First-principles data

crystal	symmetry	system	method	remark	result
Ni(111) with an adatom	-	reaction Ni* + 2 HCl(g) + 2 N2H4(g) → NiCl2(N2H4)2(g) + H2(g) at the added Ni atom (originally bonded to 3 Ni), 1.30 nm² cell	r2SCAN+rVV10	not checked against measurements; another spin state is close in energy	overall energy of reaction per atom etched -3.12 eV
amorphous Ta$_2$O$_5$ with a surface OH density of 4.7 nm⁻²	-	surface O atom (bonded to 2 Ta; 1.9 Å below the adsorbate-free surface's top heavy atom) beside the adsorbed product of the step O-Ti(NMe2)3* + H2O → O-Ti(NMe2)2(OH)* + HNMe2 (earlier: Ti(NMe2)4 binds at O-H and loses NMe2 as HNMe2), coverage 0.79 per nm²	r2SCAN on r2SCAN+rVV10 geometries	one small patch, and a learned potential made the glass; the surface is metastable, as it has a lower form; the product may have lower forms	ground-state Bader charge of O -1.18 e; O Bader charge (core-hole state, incl. hole charge) -0.73 e
Ru	P6$_3$/mmc	Cu_Ru + B_i defect complex, 96-site supercell, 4.49 Å apart, sharing 1 host neighbour, B beside 6 Ru	r2SCAN	-	shortest boron-ruthenium distance 2.00 angstrom
CuAl2	I4/mcm	randomly placed S atoms on Al sites, 6.2 per 100 lattice sites, or 9% of the Al sites, atoms at rest, averaged over directions	r2SCAN + Kubo-Greenwood on PBEsol geometries	many defects may have changed form on relaxing	ρ$_{res}$ 59.5 μΩ-cm; concentration-normalised residual resistivity of the defects 9.6 μΩ cm per % of sites
β-ZrF$_4$(100) with one ZrF$_4$ adunit	-	ligand transfer F* + HBr → Br* + HF, which hands Br to the added Zr atom (originally bonded to 6 F), 1.54 nm² cell	RPBE//r2SCAN+rVV10	not checked against measurements	E(most strongly bound state found) − E(separated reactants) 0.00 eV; ΔE from the most strongly bound state found to the isolated products 0.39 eV
ferroelectric orthorhombic HfO$_2$	-	O-site F paired with Hf-site Mg, charge 0, spin 1/2, on the O site with 3 Hf at a mean 2.10 Å, about C1 symmetry, nucleus: Hf with 7 O at 2.02 to 2.27 Å, 2.27 Å from the atom with the most spin	PBEsol on HSE06 geometries	this charge is never the stable one; the electron may be partly the host's own; the isotropic part lacks core polarization	A$_{iso}$(¹⁷⁷Hf) -12.0 MHz; ¹⁷⁷Hf anisotropic hyperfine parameter b (A∥ = a + 2b) -0.34 MHz
Ga-Zn-O in the amorphous phase (Ga:Zn at. ratio 1:5)	-	O atom (bonded to 5 Zn; 3.65 Å from the defect) at interstitial H (charge +1; as a hydroxyl; nearest metals Ga at 2.5 Å, Zn at 2.6 Å, Zn at 2.9 Å, Zn at 2.9 Å and Zn at 3.0 Å)	LAK on r2SCAN geometries	such values missed their lab check; a learned potential made the glass	C_Q (e²qQ/h) of ¹⁷O 2.16 MHz
AlN	-	Al-site Ca paired with Al-site Ga, charge +1, spin 1, about C1 symmetry, nucleus: Ca with 5 N at 2.16 to 2.86 Å, part of the defect, 2.22 Å from the atom with the most spin	HSE06	the isotropic part lacks core polarization	smallest-magnitude principal value of the ⁴³Ca hyperfine tensor -15.2 MHz; ⁴³Ca principal hyperfine constant A$_2$ (middle in magnitude) -23.0 MHz; principal ⁴³Ca hyperfine coupling largest in magnitude -28.1 MHz
non-crystalline In–Ga–Zn oxide with [In]:[Ga]:[Zn] = 3:1:1	-	Zn atom (bonded to 4 O at 1.88 to 2.05 Å), defect-free, quenched sample 7	HSE06 on r2SCAN geometries	such values missed their lab check; a learned potential made the glass	⁶⁷Zn quadrupole coupling C_Q (eQV_zz/h) 32.5 MHz
reaction RhCp(CO)2* → Rh(cyclo[CCHCHCHCH])(CO)2* + H* on Rh(211) precovered with 11.2 H per nm²	-	1.78 nm² cell	harmonic transition-state theory on optB88-vdW//rev-vdW-DF2	the same calculation in rev-vdW-DF2 missed its lab check on clean surfaces' barriers; an adsorbate's ring lies on the surface, and has nearly left its metal; the barrier may be too low, as DFT didn't follow the whole path; DFT didn't follow the whole path; the saddle is mainly another motion than the bond's breaking; may be too fast, as any rise to the separated fragments isn't counted	200 °C forward rate constant, log10(k/s⁻¹) 6.1; 300 °C forward rate constant, log10(k/s⁻¹) 7.4; 400 °C forward rate constant, log10(k/s⁻¹) 8.3
GaN (P63mc) with Sc on 2.78% of the Ga sites (1.2×10²¹ cm⁻³)	-	periodic array of neutral dopants, at the undoped r2SCAN lattice, no spin-orbit coupling	r2SCAN	not checked against measurements	M$_{rms}$·V$_{cell}$ for dopant scattering of electrons (q = 0.61 Å⁻¹, states 1.21 eV from E$_c$) 22 eV Å³
INT1 for H$_3$PO$_4$-aided hydrolysis of the Si–N bond in Si(NH$_2$)$_3$–NHBH$_2$ (SiBN cluster model) in water	-	3 further explicit waters, etchant at 1 mol/L, associative path; at this point: adduct	B3LYP-D4/C-PCM	-	d(Si–N) for the bond to the leaving group 1.753 angstrom; d(Si–O) of the new bond 1.899 angstrom; angle between the newly formed bond and the leaving-group bond 90 deg